DFT results

| compound | symmetry | system | method | remark | energy of the pair relative to the two isolated defects [eV] |
|---|---|---|---|---|---|
| Sc₄In₂Al₂ON₇ | Cm, monoclinic | near configuration | vdW-DF-cx | doubtful: it includes the strain energy of another functional's geometry | 0.380 |
| Nb₉AlB₁₇ | Cm, monoclinic | middle impurity pair | HSE | doubtful: it includes the strain energy of another functional's geometry | -0.463 |
| Zr₆Si₂O₁₅F | P1, triclinic | middle impurity pair | HSE03 | doubtful: it includes the strain energy of another functional's geometry | -0.170 |
| In₇NiSe₈ | Cm, monoclinic | middle impurity pair | optPBE-vdW | doubtful: it includes the strain energy of another functional's geometry | -0.608 |
| ZrMo₃S₇Cl | P1, triclinic | middle impurity pair | PET-OMAD-S (machine-learned potential) | doubtful: it includes the strain energy of another functional's geometry | 0.541 |
| La₆Cu₃Zn₁₀In₂Ga₉ | P1, triclinic | middle impurity pair | HSE | doubtful: it includes the strain energy of another functional's geometry | 0.175 |
| Ti₉Sc₂Al₂₅ | C2, monoclinic | far configuration | SevenNet-0 (machine-learned potential) | - | 0.749 |
| MnRu7Si4 | Cm | middle pair | HSE | doubtful: it includes the strain energy of another functional's geometry | -0.140 |
| Rb₄Sn₂Te₉I | P1, triclinic | far configuration | r²SCAN | doubtful | -0.359 |
| ordered Cs₂TlRhBr₀.₅Cl₅.₅ | Pm, monoclinic | near configuration | CHGNet 0.3.0 (machine-learned potential) | - | -0.008 |
| Mg₇InCu₂Ga₂ | P1, triclinic | middle impurity pair | r2SCAN+rVV10 | doubtful: it includes the strain energy of another functional's geometry | -0.004 |
| Ga₁₁GeSe₆S₆ | P3, trigonal | far configuration | rVV10 | doubtful: the reference from which the result counts may be unsound | -0.603 |
| Cd4Zn3SeS6 | C2 | far pair | r2SCAN+SOC | doubtful: it includes the strain energy of another functional's geometry | -0.017 |
| MnHg₇S₈ | P4̄m2, tetragonal | far configuration | HSE | doubtful: it includes the strain energy of another functional's geometry | -0.014 |
| Ti₇PtC₅ | Cm, monoclinic | near configuration | r2SCAN+SOC | doubtful: it includes the strain energy of another functional's geometry | 0.865 |
| Ge7SbSSe6Te | P1 | far pair | rVV10 | doubtful: the reference from which the result counts may be unsound | -0.051 |
| Re₃Cl₈F | C2/m, monoclinic | middle impurity pair | r²SCAN | doubtful: it includes the strain energy of another functional's geometry | 0.194 |
| Pt₇SbS₈ | P1, triclinic | middle impurity pair | GFN1-xTB (tight binding) | - | 0.157 |
| La₃Zn₈GaIn₃ | P1, triclinic | far configuration | MACE-MPA-0 (machine-learned potential) | - | 0.020 |
| ordered Cu₂ZnSiTe₀.₅Se₃.₅ | P1, triclinic | near configuration | vdW-DF2 | doubtful: it includes the strain energy of another functional's geometry | 0.127 |
| Hf₁₅B₃C₂N₁₀ | Cm, monoclinic | far configuration | r2SCAN+SOC | doubtful: it includes the strain energy of another functional's geometry | 0.025 |
| Na6Np2O7N | P1 | far pair | r²SCAN | doubtful: it includes the strain energy of another functional's geometry | 0.159 |
| Li₆Nb₂PO₆ | P1, triclinic | near configuration | GGA-PBEsol | doubtful: the reference from which the result counts may be unsound | -0.293 |
| Mg₁₁ScB₄N₁₂ | Cm, monoclinic | far configuration | r²SCAN | doubtful | -0.313 |